We ran harmonic transition-state theory on optB88-vdW//rev-vdW-DF2 on the reaction Al(C2H5)2(acac)* → Al(C2H5)(acac)* + C2H5* on Al/Ir-terminated IrAl(110) (acac: acetylacetonate) (remark: the same calculation in rev-vdW-DF2 missed its lab check on barriers; a bond is so stretched that an adsorbate may be little more than its pieces) and found that its lg(k_fwd/s⁻¹) at 200 °C is 9.7, its lg(k_fwd/s⁻¹) at 300 °C is 10.4 and its lg(k_fwd/s⁻¹) at 400 °C is 10.8.
When wurtzite AlN alloyed with Mg and Hf at 8.33% and 8.33% of the cation sites, respectively ((0001) film at 0% biaxial strain, one quasi-random Al40Mg4Hf4N48 cell, single domain) is calculated with GGA-PBEsol (remark: the same calculation in r2SCAN+rVV10 missed its lab check), the effective d33 of a film clamped by its substrate, along the film normal is 7.17 pm/V.
We ran r²SCAN with half a core hole on an O atom (neighbours Zn at 1.85 Å (which has 3 O), Ga at 1.90 Å (4 O), In at 2.12 Å (3 O); 2.68 Å from the defect) at an O vacancy (charge 0; the missing O was bonded to 2 In and 1 Zn; nearest metals In at 2.1 Å, In at 2.2 Å, Zn at 2.5 Å, Zn at 2.8 Å and Zn at 3.6 Å) in low-density a-InGaZnO4 model with ρ = 4.75 g·cm⁻³ (1 eV broadening, energy scale calibrated to ZnO's measured peak) (remark: not checked against measurements; a learned potential made the glass) and found that its X-ray absorption cross-section σ at O K-edge peak 1 of 3 is 1.19 Mb, its O K-edge XANES peak height (absolute cross section, 2nd of 3 peaks) is 0.54 Mb and its σ_peak (O K-edge XAS, peak 3 of 3) is 0.51 Mb.
When the (102) surface of Al3Ti [I4/mmm] (axes: 3.8 × 3.8 × 8.6 Å) is calculated with RPBE//rev-vdW-DF2 (remark: not checked against measurements), the γ_surf is 1.80 J/m².